Task: estimate the rev-vdW-DF2 result for the reaction Ru(EtCp)(dmpd)* → Ru(dmpd)* + (EtCp)* on Ru(0001) precovered with 3.8 NH per nm² (1.59 nm² cell, dmpd: 2,4-dimethylpentadienyl) (remark: this method missed its lab check on clean surfaces' barriers; the saddle is mainly another motion than the bond's breaking; the clean surface's value is doubtful).
Answer: ΔE$_{a}$,app (covered − clean), with gas-phase reference states 0.80 eV

Task: estimate the r2SCAN+rVV10//rev-vdW-DF2 result for the reaction MoH2Cp2* + O* → MoH2(cyclo[CCHCHCHCH])(Cp)* + OH* on Mo(110) precovered with 11.4 O per nm² (1.75 nm² of surface per periodic cell) (remark: the same calculation in rev-vdW-DF2 missed its lab check on clean surfaces' barriers; the layer has a lower arrangement that the search missed; the layer rearranges into a higher form than its reference, and a lower one may exist; it binds differently on the clean surface; the clean surface's cell may differ in width).
Answer: ΔE$_{a}$,app (covered − clean), with gas-phase reference states 3.30 eV

Q: What does r2SCAN+rVV10//rev-vdW-DF2 give for the elementary step MoO$_{2}$* → MoO* + O* on Si-terminated MoSi$_{2}$(112) (tetragonal phase) at an initial O* coverage of 12.1 nm⁻² (1.24 nm² of surface per periodic cell) (remark: the same calculation in rev-vdW-DF2 missed its lab check on clean surfaces' barriers; the layer has a lower arrangement that the search missed; the surface itself rearranges; the layer rearranges into a higher form than its reference, and a lower one may exist; may include a further rebuilding of the surface; the clean surface was searched harder than the layer)?
A: The ΔE$_{a}$,app (covered − clean), with gas-phase reference states is 1.14 eV.

Task: estimate the r2SCAN+rVV10//rev-vdW-DF2 result for the fragmentation of surface-bound Co(CO)$_{3}$(NO) into surface-bound Co(CO)$_{2}$(NO) and CO on silicon-terminated CoSi$_{2}$(111) with 16.1 predeposited silicon atoms per square nanometer (1.12 nm² of surface per periodic cell) (remark: the same calculation in rev-vdW-DF2 missed its lab check on clean surfaces' barriers; it binds differently on the clean surface; the clean surface's value is doubtful).
Answer: ΔE$_{a}$,app (covered − clean), with gas-phase reference states 0.08 eV

Task: estimate the optB88-vdW//rev-vdW-DF2 result for Si$_{3}$H$_{8}$(ads) → SiH$_{3}$SiHSiH$_{3}$(ads) + H(ads) on TiSi$_{2}$(111) (C54 phase, Si termination, Cl precoverage 10.3 nm⁻²) (1.36 nm² of surface per periodic cell) (remark: the same calculation in rev-vdW-DF2 missed its lab check on clean surfaces' barriers; the layer has a lower arrangement that the search missed; the surface itself rearranges; counts from the reactant's rearranged layer; the top may be too high, as its layer is in a higher form than the reactant's; may include a further rebuilding of the surface; the clean surface was searched harder than the layer; it binds differently on the clean surface; the clean surface's value is doubtful).
Answer: ΔE$_{a}$,app (covered − clean), with gas-phase reference states 2.29 eV

Task: estimate the r2SCAN+rVV10//rev-vdW-DF2 result for the reaction Ir(cyclo[CCH2CH2CHCHCH2CH2CH])(MeCp)* → Ir(MeCp)* + cyclo[CCH2CH2CHCHCH2CH2CH]* on Ir(111) precovered with 5.0 O per nm² (1.61 nm² of surface per periodic cell) (remark: the same calculation in rev-vdW-DF2 missed its lab check on clean surfaces' barriers; only an estimate, as no saddle converged; the clean surface's cell may differ in width; the clean surface's value is doubtful).
Answer: ΔE$_{a}$,app (covered − clean), with gas-phase reference states 0.82 eV

Task: estimate the optB88-vdW//rev-vdW-DF2 result for the reaction RhCp(CO)2* + O* → Rh(cyclo[CCHCHCHCH])(CO)2* + OH* on Rh(111) precovered with 10.2 O per nm² (1.57 nm² of surface per periodic cell) (remark: the same calculation in rev-vdW-DF2 missed its lab check on clean surfaces' barriers; the clean surface's cell may differ in width; it binds differently on the clean surface).
Answer: ΔE$_{a}$,app (covered − clean), with gas-phase reference states 2.68 eV

Task: estimate the r2SCAN+rVV10//rev-vdW-DF2 result for the reaction Ni(iPr-amd)2* → Ni(CH3CH(CH2)NC(CH3)NCH(CH3)CH3)(iPr-amd)* + H* on Al/Ni-terminated NiAl(110) precovered with 12.2 Al per nm² (1.64 nm² cell, iPr-amd: N,N'-diisopropylacetamidinate) (remark: the same calculation in rev-vdW-DF2 missed its lab check on clean surfaces' barriers; the surface itself rearranges; the clean surface was searched harder than the layer; it binds differently on the clean surface).
Answer: ΔE$_{a}$,app (covered − clean), with gas-phase reference states -0.69 eV

Q: What does RPBE//rev-vdW-DF2 give for the reaction CO* → C* + O* on Al-terminated θ-CuAl2(001) precovered with 10.9 O per nm² (1.46 nm² of surface per periodic cell) (remark: the layer has a lower arrangement that the search missed; the saddle has no imaginary mode on a rigid slab; the surface itself rearranges; the layer rearranges into a higher form than its reference, and a lower one may exist; may include a further rebuilding of the surface; the saddle is mainly another motion than the bond's breaking)?
A: The ΔE$_{a}$,app (covered − clean), with gas-phase reference states is 0.17 eV.

Q: What does rev-vdW-DF2 give for the reaction H2* → 2 H* on Ni/Si-terminated NiSi(111) precovered with 2.6 Si per nm² (1.16 nm² of surface per periodic cell) (remark: this method missed its lab check on clean surfaces' barriers; it binds differently on the clean surface)?
A: The ΔE$_{a}$,app (covered − clean), with gas-phase reference states is 0.32 eV.